Calculated properties

* reaction Ir(cod)Cp(g) + 26 HCOOH(g) → Ir(s) + 39 CO(g) + 43/2 H2(g) + 13 H2O(g), cod: 1,5-cyclooctadiene: RPBE//rev-vdW-DF2 (remark: this method missed its lab check, putting depositions too far uphill) ΔE_rxn (electronic) 34.30 eV, Gibbs reaction energy at 200 °C, all gases at 1 bar each -4.03 eV, Gibbs reaction energy at 300 °C, all gases at 1 bar each -10.64 eV, Gibbs reaction energy at 400 °C, all gases at 1 bar each -17.27 eV
* the reaction 2 Al(CH3CH(CH2)CH3)3(g) + Ni(acac)2(g) → Ni(s) + 2 Al(CH3CH(CH2)CH3)2(acac)(g) + 2 CH3C(CH2)CH3(g) + H2(g), acac: acetylacetonate: RPBE//rev-vdW-DF2 (remark: this method missed its lab check, putting depositions too far uphill) ΔE_rxn (electronic) -2.96 eV, Gibbs reaction energy at 200 °C, all gases at 1 bar each -4.53 eV, Gibbs reaction energy at 300 °C, all gases at 1 bar each -4.80 eV, Gibbs reaction energy at 400 °C, all gases at 1 bar each -5.08 eV
* reaction 4 AlH3(N(CH3)3)(g) + RuOF4(g) → Ru(s) + 4 AlF(g) + 4 N(CH3)3(g) + 5 H2(g) + H2O(g): RPBE//rev-vdW-DF2 (remark: this method missed its lab check, putting depositions too far uphill) ΔE_rxn (electronic) -5.18 eV, Gibbs reaction energy at 200 °C, all gases at 1 bar each -11.18 eV, Gibbs reaction energy at 300 °C, all gases at 1 bar each -12.38 eV, Gibbs reaction energy at 400 °C, all gases at 1 bar each -13.57 eV
* the reaction Zn(C2H5)2(g) + MoO2Br2(g) → Mo(s) + ZnBr2(g) + C2H6(g) + 2 CO(g) + 2 H2(g): rev-vdW-DF2 (remark: this method missed its lab check, putting depositions too far uphill) ΔE_rxn (electronic) 1.99 eV, Gibbs reaction energy at 200 °C, all gases at 1 bar each -0.89 eV, Gibbs reaction energy at 300 °C, all gases at 1 bar each -1.39 eV, Gibbs reaction energy at 400 °C, all gases at 1 bar each -1.90 eV
* reaction Rh(EtCp)(chd)(g) + 9/2 CH3CH(CH3)OH(g) → Rh(s) + 9/2 CH3C(CH3)O(g) + 13/2 C2H4(g), chd: 1,3-cyclohexadiene: RPBE//rev-vdW-DF2 (remark: this method missed its lab check, putting depositions too far uphill) ΔE_rxn (electronic) 2.96 eV, Gibbs reaction energy at 200 °C, all gases at 1 bar each -2.57 eV, Gibbs reaction energy at 300 °C, all gases at 1 bar each -3.58 eV, Gibbs reaction energy at 400 °C, all gases at 1 bar each -4.59 eV
* reaction Co(Me-amd)2(g) + Al(C2H5)3(g) → CoAl(s) + 2 CH3CN(g) + 4 C2H4(g) + 2 HCN(g) + 9/2 H2(g), Me-amd: N,N'-dimethylacetamidinate: RPBE//rev-vdW-DF2 (remark: this method missed its lab check, putting depositions too far uphill) ΔE_rxn (electronic) 4.76 eV, Gibbs reaction energy at 200 °C, all gases at 1 bar each -3.35 eV, Gibbs reaction energy at 300 °C, all gases at 1 bar each -4.74 eV, Gibbs reaction energy at 400 °C, all gases at 1 bar each -6.14 eV
* the reaction Ti(N(CH3)2)2Cl2(g) + 4 SiHCl3(g) → TiSi2(s) + 2 SiCl4(g) + 2 CH3NCH2(g) + 6 HCl(g): rev-vdW-DF2 (remark: this method missed its lab check, putting depositions too far uphill) ΔE_rxn (electronic) 7.46 eV, Gibbs reaction energy at 200 °C, all gases at 1 bar each 4.06 eV, Gibbs reaction energy at 300 °C, all gases at 1 bar each 3.44 eV, Gibbs reaction energy at 400 °C, all gases at 1 bar each 2.82 eV
* the reaction MoF5(g) + 13/8 Si2H6(g) → MoSi2(s) + 5/4 SiF4(g) + 39/8 H2(g): rev-vdW-DF2 (remark: this method missed its lab check, putting depositions too far uphill) ΔE_rxn (electronic) -7.81 eV, Gibbs reaction energy at 200 °C, all gases at 1 bar each -9.25 eV, Gibbs reaction energy at 300 °C, all gases at 1 bar each -9.52 eV, Gibbs reaction energy at 400 °C, all gases at 1 bar each -9.79 eV
* the reaction TaCp(CO)4(g) + 4 SiH2I2(g) → TaSi2(s) + 2 SiI4(g) + 5/2 C2H4(g) + 4 CO(g) + 3/2 H2(g): optB88-vdW//rev-vdW-DF2 (remark: this method missed its lab check, putting depositions too far uphill) ΔE_rxn (electronic) 2.41 eV, Gibbs reaction energy at 200 °C, all gases at 1 bar each -0.66 eV, Gibbs reaction energy at 300 °C, all gases at 1 bar each -1.29 eV, Gibbs reaction energy at 400 °C, all gases at 1 bar each -1.92 eV
* reaction [RuF5]2(g) + 11/2 SiH4(g) → Ru2Si3(s) + 5/2 SiF4(g) + 11 H2(g): RPBE//rev-vdW-DF2 (remark: this method missed its lab check, putting depositions too far uphill) ΔE_rxn (electronic) -21.64 eV, Gibbs reaction energy at 200 °C, all gases at 1 bar each -25.40 eV, Gibbs reaction energy at 300 °C, all gases at 1 bar each -26.11 eV, Gibbs reaction energy at 400 °C, all gases at 1 bar each -26.85 eV
* reaction 3/4 WSi2(s) + WCl6(g) → 7/4 W(s) + 3/2 SiCl4(g): RPBE//rev-vdW-DF2 (remark: this method missed its lab check, putting depositions too far uphill) ΔE_rxn (electronic) -2.68 eV, Gibbs reaction energy at 200 °C, all gases at 1 bar each -3.10 eV, Gibbs reaction energy at 300 °C, all gases at 1 bar each -3.18 eV, Gibbs reaction energy at 400 °C, all gases at 1 bar each -3.26 eV
* reaction 3 Mo((CH3)3CN)2(N(CH3)2)2(g) + SiH3CH3(g) → Mo3Si(s) + 6 CH3C(CH2)CH3(g) + 6 CH3NCH2(g) + HCN(g) + 17/2 H2(g) + 5/2 N2(g): rev-vdW-DF2 (remark: this method missed its lab check, putting depositions too far uphill) ΔE_rxn (electronic) 12.58 eV, Gibbs reaction energy at 200 °C, all gases at 1 bar each -3.74 eV, Gibbs reaction energy at 300 °C, all gases at 1 bar each -6.61 eV, Gibbs reaction energy at 400 °C, all gases at 1 bar each -9.50 eV
* the reaction 5 Al(N(CH3)2)3(g) + Ti(N(CH3)2)2Cl2(g) → Al3Ti(s) + 2 AlCl(g) + 17 CH3NCH2(g) + 17/2 H2(g): r²SCAN+rVV10//rev-vdW-DF2 (remark: this method missed its lab check, putting depositions too far uphill) ΔE_rxn (electronic) 30.19 eV, Gibbs reaction energy at 200 °C, all gases at 1 bar each 11.81 eV, Gibbs reaction energy at 300 °C, all gases at 1 bar each 8.62 eV, Gibbs reaction energy at 400 °C, all gases at 1 bar each 5.42 eV
* reaction 2 Al(C2H5)3(g) + 1/2 [RhCl3]2(g) → RhAl(s) + AlCl3(g) + 3 C2H4(g) + 3 C2H6(g): RPBE//rev-vdW-DF2 (remark: this method missed its lab check, putting depositions too far uphill) ΔE_rxn (electronic) -6.78 eV, Gibbs reaction energy at 200 °C, all gases at 1 bar each -9.47 eV, Gibbs reaction energy at 300 °C, all gases at 1 bar each -10.00 eV, Gibbs reaction energy at 400 °C, all gases at 1 bar each -10.50 eV
* the reaction WCl5(g) + 9/2 SiH2I2(g) → WSi2(s) + 5/2 SiCl2(g) + 9 HI(g): rev-vdW-DF2 (remark: this method missed its lab check, putting depositions too far uphill) ΔE_rxn (electronic) 4.86 eV, Gibbs reaction energy at 200 °C, all gases at 1 bar each 0.72 eV, Gibbs reaction energy at 300 °C, all gases at 1 bar each -0.03 eV, Gibbs reaction energy at 400 °C, all gases at 1 bar each -0.79 eV
* reaction Sc(Me-amd)3(g) + 3 Al(CH3)3(g) → Al3Sc(s) + 3 CH3CHNCH3(g) + 9/2 C2H4(g) + 3 HCN(g) + 6 H2(g), Me-amd: N,N'-dimethylacetamidinate: optB88-vdW//rev-vdW-DF2 (remark: this method missed its lab check, putting depositions too far uphill) ΔE_rxn (electronic) 13.03 eV, Gibbs reaction energy at 200 °C, all gases at 1 bar each 4.27 eV, Gibbs reaction energy at 300 °C, all gases at 1 bar each 2.74 eV, Gibbs reaction energy at 400 °C, all gases at 1 bar each 1.23 eV